Calculations on a neutral O vacancy in UV2O6 (space group P-31m) (27-atom cell) with HSE06 (remark: doubtful) yield a near-Fermi-level density of states (DOS, window half-width ≈ 0.4 eV) of 0.031 states/eV per atom and a degree of spin polarisation around E$_F$ of 100 %.
Calculations on ordered OsSi$_{0.5}$Ge$_{0.5}$ (space group P2$_1$, monoclinic) with WC (remark: doubtful) yield a conduction-band effective mass of 1.38 m_e.
Calculations on the (010) CN surface (space group Pnnm, orthorhombic) (slab thickness = 13.2 Å) with r2SCAN yield a surface energy of 2.26 J m⁻².
With PET-OMat-S (machine-learned potential), we obtain for V$_4$W (space group R$\bar{3}$m, rhombohedral) a C$_{44}$ of 43.57 GPa, a ν (Hill average) of 0.423, an aggregate compressional wave velocity V$_P$ of 4.998 km/s, a transverse elastic wave velocity in the polycrystal of 1.828 km/s and a Debye temperature from elastic constants of 256.5 K.